Computed values

1. Mn2 Si1 V1(110) surface [Fm3̄m], film thickness 4.0 Å: DFT (PBE) (remark: doubtful) work function 4.40 eV
2. CuPt-type In₀.₅Al₀.₅P, Pb on the In site (Pb_In), substitution level 1/7: DFT (PBEsol) (remark: doubtful: the moment doesn't fit the electron count, so bands are partly filled on this k-mesh) net spin moment of the cell 0.635 μB, largest spin moment on one atom 0.076 μB
3. B20 CoSi [P213], (001) surface, 8.9 Å film: DFT-LDA (remark: doubtful: it includes the strain energy of another functional's geometry) surface energy 2.37 J/m2
4. Ir1 Si4 Ti3 [Pm], Al on the Si site (Al_Si) (site 1 of 4), substitution level 1/16: r2SCAN meta-GGA density of states within about 0.4 eV of the Fermi level 0.505 states/eV per atom
5. SnGe2Sb2Te6 [Cm], Bi substituting for Ge (site 1 of 2), 1 in 6: r2SCAN meta-GGA (remark: doubtful: it includes the strain energy of another functional's geometry) substitution energy 0.05 eV
6. Ni3Fe [I4/mmm], (100) surface, 7.1 Å film: DFT (PBEsol) (remark: doubtful: it includes the strain energy of another functional's geometry) surface energy 2.95 J/m2
7. Mo1 N3 W2 [P3m1], neutral Mo vacancy (V_Mo) (site 2 of 2), vs. pure elements, 48 atoms/cell: DFT (PBE) formation energy 1.37 eV
8. Bi2 Ge1 Te4, sheet, with +1% equibiaxial strain applied in the sheet plane: DFT (PBE) (remark: doubtful) electron affinity 4.88 eV
9. Ga2 Zr3(100) surface [P4/mbm], film thickness 10.9 Å: RPBE work function 3.56 eV
10. chalcopyrite ZnSiP₂: DFT (PBE) volume 19.3 Å³/atom
11. Mo1 O6 Sr2 Zn1 [I4/m], neutral O vacancy (V_O) (6-fold site), 30-atom supercell: DFT (PBEsol) net spin moment of the cell 2 μB, largest spin moment on one atom 0.335 μB
12. Ca1 Te2 [Pa3̄], As on the Te site (As_Te), substitution level 1/16: r2SCAN meta-GGA lattice constant a 7.554 Å, mean distance from the doped site to its nearest neighbour 2.555 Å, change in volume per atom -1.081 %
13. TiSn2S3Se3 [R3], sheet, 1 layer: SevenNet-0+D3(BJ) (machine-learned potential) cleavage energy 0.38 J/m2
14. Mg2SnGeO6 [R3], neutral Ge vacancy, 40-atom cell: DFT (PBE) mean outward shift of the defect site's first shell of neighbours 0.295 Å, largest shift of a host atom 0.345 Å
15. ordered Hf₀.₅Zr₀.₅S₂ [I4̄m2]: DFT (PBEsol) (remark: doubtful: it includes the strain energy of another functional's geometry) formation energy -1.49 eV/atom
16. Ti3W3Al2C4 [P-3m1], neutral W vacancy (3-fold site), 48-atom cell: DFT (PBEsol) density of states within about 0.4 eV of the Fermi level 0.346 states/eV per atom
17. ordered Mg₀.₅Zn₀.₅SiO₃ [C2/c]: rigid-ion Morse (force field) bulk modulus 97 GPa
18. Cl1 Cr1 O1, sheet: PBE+U electron affinity 4.60 eV
19. C1 Ge1 Si2 [R3m]: AM05 (remark: doubtful) density of states within about 0.4 eV of the Fermi level 0.253 states/eV per atom
20. S4 Ta1 W1 [Cm], sheet, 2L: MS2 density of states within about 0.2 eV of the Fermi level 0.294 states/eV per atom
21. Mo2 S3 Se3 W1 [Cm], sheet, 2L: HSEsol (remark: doubtful) ionization energy 4.82 eV
22. 3C-GaP, In on the Ga site (In_Ga), substitution level 1/16: PBE+D3(BJ) calculated widest gap near the Fermi level 1.589 eV, calculated gap between filled and empty levels 1.589 eV; vs experiment: undoped GaP (zincblende, F-43m): band gap 2.25 eV (indirect)
23. O1 Y1 [Fm3̄m]: DFT-LDA density of states within about 0.2 eV of the Fermi level 0.404 states/eV per atom, mean Fermi velocity 8.473 10⁵ m/s
24. Au1 Mg3, (0001) film, approximately 8 Å thick, with Mn on the outermost Mg sites: DFT (PBE) work function 3.66 eV